Simulation summary

formula & space group & case & theory & remark & result \\
\hline
amorphous In-Ga-Zn oxide (In:Ga:Zn = 2:2:1) & - & H atom (neighbours In at 2.27 Å (which has 4 O), In at 2.35 Å (6 O); nearest O at 2.10 and 2.27 Å) with the most spin in its sphere at interstitial H (charge 0; as H on metal; nearest metals In at 2.3 Å, Ga at 2.3 Å, In at 2.4 Å, Ga at 2.4 Å and Ga at 2.9 Å) & LAK on r2SCAN geometries & a learned potential made the glass; this form is never the stable one in HSE06 & Ns↑ − Ns↓ in the atom's PAW sphere 0.308 electrons \\
amorphous 2:3:1 indium-gallium-zinc oxide & - & Zn atom (neighbours O at 1.93, 1.93, 2.03 and 2.10 Å; nearest metal Ga at 2.74 Å; 2.23 Å from the defect) at an O vacancy (charge +1; the missing O was bonded to 2 In, 1 Ga and 1 Zn; nearest metals In at 1.9 Å, Zn at 2.2 Å, In at 2.4 Å, Ga at 2.6 Å and Ga at 3.7 Å) & r2SCAN meta-GGA & a learned potential made the glass; it may ionize in a larger cell; this form is never the stable one in HSE06 & Ns↑ − Ns↓ in the atom's PAW sphere 0.005 electrons; atomic p spin population (PAW sphere) 0.004 electrons; d-orbital spin population in the atom's PAW sphere 0.008 electrons \\
YNiGa & Pnma & r2SCAN structure, axes b < a < c & LAK & - & average Fermi velocity 4.06 ×10⁵ m/s \\
quartz (silicon(IV) oxide) & P3221 & substitutional zirconium impurity at the silicon site (Zr(Si)), charge -1, spin 1/2, about C2 symmetry, nucleus: O with 2 Si at 1.60 to 1.63 Å, 3.56 Å from the atom with the most spin, mean of 2 alike & HSE06 hybrid DFT & a lower, rearranged state exists & ¹⁷O A_iso -16.6 MHz; ¹⁷O anisotropic HFCC A_aniso (A∥ = A_iso + 2A_aniso) -0.81 MHz; ¹⁷O quadrupolar coupling constant CQ -5.48 MHz; nuclear quadrupole coupling asymmetry η 0.18; Voronoi atomic spin population ρ 0.026 electrons; Ns↑ − Ns↓ in the atom's PAW sphere 0.002 electrons \\